{"formula": "clean W(110) vs. a-Si3N4 bearing 4.3 NH2/nm² and 4.3 NH/nm²", "case": "initial uptake of WCl5 after the inhibitor acetylacetone (enol) (100 Pa; a layer with a one-molecule gap in each cell wherever it stays), precursor supplied at 10 Pa", "xc": "transition-state theory on optB88-vdW//r2SCAN+rVV10 (no better than guessing on published processes)", "remark": "r2SCAN+rVV10 missed its lab check on sticking probabilities; first steps on ideal surfaces, not a film's selectivity; one patch of a glass that a learned potential made; the slab has a lower form; this approach missed its lab check on selectivity; uptake on W(110) may be too high", "log10 of the ratio of the uptake rate on W(110) to that on Si3N4 at 400 °C": 7.2, "log10 of the ratio of the uptake rate on W(110) to that on Si3N4 at 550 °C": 6.9}